DFT results

Ti2ZrHfO8 in I-4 | PBE | electron effective mass: 3.81 electron masses
Ca2SrF6 in P-3m1 | r2SCAN | electron effective mass: 0.55 electron masses
Zn2HfSiO6 in R3, at 4 GPa | GLLB-SC | electron effective mass: 0.41 electron masses
Nb2LiNaO6 in R3, +1% biaxial strain in the (0001) plane | r2SCAN | electron effective mass: 1.17 electron masses
bismuth thiophosphate in Cmcm | PBEsol (remark: doubtful) | electron effective mass: 0.44 electron masses
NaYbS2 in R-3m | PBE | electron effective mass: 0.53 electron masses
SnMgO2 in Pm | optB88-vdW | electron effective mass: 0.60 electron masses
GaAl2PAs2 in P3m1 | r2SCAN | electron effective mass: 0.34 electron masses